Calculated properties

- BiIn6La [No. 65]: r2SCAN meta-GGA DOS at EF 0.51 per eV per atom
- FeNiP [No. 119]: r2SCAN meta-GGA DOS at EF 0.45 per eV per atom
- As4Rh4Sc3 [No. 71]: r2SCAN meta-GGA DOS at EF 0.39 per eV per atom
- V10Si6B [P-31m]: r2SCAN meta-GGA DOS at EF 0.58 per eV per atom